{"compound": "hydroxylated α-cristobalite SiO2(101) (single silanols, 4.9 OH/nm²)", "system": "band of the Si-O stretch of OH bonded to Si (mixed with the motion of the slab's own bonds; bend of OH bonded to Si; the higher in wavenumber of 2 such; 7 modes per cell) at the reacting site before the step Zr-O-H* + HfCl4 → Zr-O-HfCl3* + HCl (earlier: ZrCl4 binds at O-H and loses Cl as HCl, then H2O replaces the grafted group's Cl with OH, releasing HCl (three times)), cell covering 1.6 square nanometres", "method": "r²SCAN+rVV10", "mean length of the stretching bonds [Å]": 1.619, "Cartesian force constant between the bond's two atoms (along the bond) [eV/Å²]": 27.9, "share of the named motion in the band [%]": 58}
{"compound": "dimerized Ge(100)-(2×1) slab with one Ge–SH and one Ge–H bond per dimer (all Ge–SH on the same side of the row)", "system": "band of the S-H stretch of weakly hydrogen-bonded SH bonded to Ge (the lower in wavenumber of 2 such; one mode per cell) at the reacting site after the step S-H* + Hf(NMe2)4 → S-Hf(NMe2)3* + HNMe2, cell covering 1.3 square nanometres", "method": "r²SCAN+rVV10", "remark": "the product may have lower forms", "mean length of the stretching bonds [Å]": 1.356, "Cartesian force constant between the bond's two atoms (along the bond) [eV/Å²]": 22.6, "hydrogen-bond length from H to S [Å]": 2.56}
{"compound": "dimerized Si(100)-(2×1) slab with one Si–OH and one Si–H bond per dimer (all Si–OH on the same side of the row)", "system": "band of the Si-O stretch of O bonded to Mo and Si (mixed with the Mo-O stretch of O bonded to Mo and Si; one mode per cell) at the reacting site before the step O-H* + O-MoO2Cl* → (O)2MoO2* + HCl (earlier: MoO2Cl2 binds at O-H and loses Cl as HCl), cell covering 1.2 square nanometres", "method": "r²SCAN+rVV10", "mean length of the stretching bonds [Å]": 1.696, "Cartesian force constant between the bond's two atoms (along the bond) [eV/Å²]": 15.5, "share of the named motion in the band [%]": 50}